First-principles data

PBEsol run on Mg6CdZnO8 (P4/mmm), neutral vacant oxygen site (next to 2 Cd and 4 Mg), periodic cell with 32 atoms finished: theoretical largest energy gap near the Fermi level = 2.050 eV, theoretical occupied-unoccupied gap = 2.050 eV
PBEsol run on Ge2SiN4 (Imma), antimony substitutional on germanium (6-fold site), 1 out of 8 finished: theoretical largest energy gap near the Fermi level = 2.001 eV, theoretical occupied-unoccupied gap = 0.000 eV
PBE0@PBE run on GeSiO4 (Cmmm), under -1% of biaxial strain in the (001) plane ({001} on the underlying tetragonal axes) finished: theoretical largest energy gap near the Fermi level = 5.967 eV, theoretical occupied-unoccupied gap = 5.967 eV
PBE run on alpha-quartz silicon(IV) oxide, neutral interstitial lithium atom, periodic cell with 27 atoms finished: theoretical largest energy gap near the Fermi level = 5.594 eV, theoretical occupied-unoccupied gap = 0.000 eV; vs lab value: undoped SiO2 (quartz, P3121): band gap 9.0 eV (approximate)
HSE03 run on cadmium metastannate (R32) finished: theoretical largest energy gap near the Fermi level = 1.784 eV, theoretical occupied-unoccupied gap = 1.784 eV; vs lab value: CdSnO3 (perovskite): band gap 3.0 eV
HSE03 run on SnSi5C6 (P3m1), antimony substitutional on silicon (site 2 of 5), 1 out of 20 (remark: doubtful: the moment doesn't fit the electron count, so bands are partly filled on this k-mesh) finished: theoretical largest energy gap near the Fermi level = 1.440 eV, theoretical occupied-unoccupied gap = 0.000 eV, total spin moment m_s of the cell = 0.500 Bohr magnetons, highest spin magnetic moment among all atomic sites = 0.007 Bohr magnetons
PBE run on rock-salt NaCl (Fm-3m), neutral interstitial copper atom, periodic cell with 32 atoms finished: theoretical largest energy gap near the Fermi level = 2.424 eV, theoretical occupied-unoccupied gap = 0.000 eV; vs lab value: undoped NaCl (rock salt, Fm-3m): band gap 8.75 eV (mostly low-temperature values)
PBE run on Al5PAs3Sb (R3m), carbon substitutional on arsenic (site 3 of 3), 1 out of 12 (remark: doubtful: the moment doesn't fit the electron count, so bands are partly filled on this k-mesh) finished: theoretical largest energy gap near the Fermi level = 0.475 eV, theoretical occupied-unoccupied gap = 0.000 eV
r2SCAN run on chalcopyrite magnesium silicon nitride, aluminum substitutional on silicon, with 25% aluminum finished: theoretical largest energy gap near the Fermi level = 3.861 eV, theoretical occupied-unoccupied gap = 0.000 eV; vs lab value: undoped MgSiN2 (Pna21): band gap 5.6 eV (X-ray emission and absorption)
LDA run on RbNaH2O2 (Pm), Ag substituting for Na, 1 in 6 finished: theoretical largest energy gap near the Fermi level = 2.414 eV, theoretical occupied-unoccupied gap = 2.414 eV
r2SCAN run on antifluorite dilithium sulfide, chlorine substitutional on sulfur, with 12.5% chlorine finished: theoretical largest energy gap near the Fermi level = 3.555 eV, theoretical occupied-unoccupied gap = 0.000 eV
HSE06@PBE run on InGaAl2O6 (Cm), neutral gallium-on-aluminum antisite (4-fold site), periodic cell with 30 atoms finished: theoretical largest energy gap near the Fermi level = 4.145 eV, theoretical occupied-unoccupied gap = 4.145 eV